DFT results

When the reaction Al(CH3)Cl2* → AlCl2* + CH3* on W(110) is calculated with harmonic transition-state theory on rev-vdW-DF2 (remark: this method missed its lab check on barriers; a pose with a barely broken bond is lower; no saddle, as the path falls straight to the products), the log10 of the reverse rate constant in s⁻¹ at 300 °C, per site at unit coverages is 9.2.
When NH₂* -> NH* + H* on PtSi(011) with Si termination, in the b < a < c setting is calculated with harmonic transition-state theory on rev-vdW-DF2 (remark: this method missed its lab check on barriers; the surface itself rearranges), the log10 of the reverse rate constant in s⁻¹ at 300 °C, per site at unit coverages is 4.1.
When SiCl₃N(CH₃)₂(a) → SiCl₂N(CH₃)₂(a) + Cl(a) on the Si-terminated (112) face of the tetragonal polymorph of WSi₂ is calculated with harmonic transition-state theory on RPBE//rev-vdW-DF2, the log10 of the reverse rate constant in s⁻¹ at 300 °C, per site at unit coverages is -6.0 and the reactive sticking coefficient at 300 °C (log10) is -16.9.
When the reaction between the adsorbates Ti(N(CH₃)₂)2Cl₂ and Al(C₂H₅)₂ that leaves Ti(N(CH₃)₂)2Cl and Al(C₂H₅)₂Cl bound to the aluminum-terminated (110) face of gamma-TiAl is calculated with harmonic transition-state theory on rev-vdW-DF2 (remark: this method missed its lab check on barriers; a reactant or product has no intact minimum), the log10 of the reverse rate constant in s⁻¹ at 300 °C, per site at unit coverages is 8.1.
When MoOI₄(a) → MoI₄(a) + O(a) on the Si-terminated (112) face of the tetragonal polymorph of MoSi₂ is calculated with harmonic transition-state theory on rev-vdW-DF2 (remark: this method missed its lab check on barriers; an earlier saddle may be higher), the log10 of the reverse rate constant in s⁻¹ at 300 °C, per site at unit coverages is 8.1 and the reactive sticking coefficient at 300 °C (log10) is 0.0.
We ran harmonic transition-state theory on RPBE//rev-vdW-DF2 on SiH₃OC(CH₃)(CHC(CH₃)(O))(a) fragmentation to SiH₂OC(CH₃)(CHC(CH₃)(O))(a) + H(a) on (110)-oriented CsCl-type RuSi with Ru and Si in the terminating layer (remark: it probably has a faster way to split) and found that its log10 of the reverse rate constant in s⁻¹ at 300 °C, per site at unit coverages is 10.2 and its reactive sticking coefficient at 300 °C (log10) is -6.8.
When the reaction TiI4* + Si* → TiI3* + SiI* on Si-terminated C54-TiSi2(111) is calculated with harmonic transition-state theory on RPBE//rev-vdW-DF2, the log10 of the reverse rate constant in s⁻¹ at 300 °C, per site at unit coverages is 4.9.
We ran harmonic transition-state theory on rev-vdW-DF2 on the surface step MoF₅* + B* → MoF₄* + BF* on an Mo(110) slab carrying 23.2 preadsorbed B atoms per nm² (surface cell area 1.12 nm²) (remark: this method missed its lab check on clean surfaces' barriers; an adsorbed state may be short-lived; a ligand has nearly left the adsorbed molecule; the barrier may be too high, as the path starts above the reactants' lowest state; only an estimate, as no saddle converged) and found that its log10 of the reverse rate constant in s⁻¹ at 300 °C, per site at unit coverages is -11.1.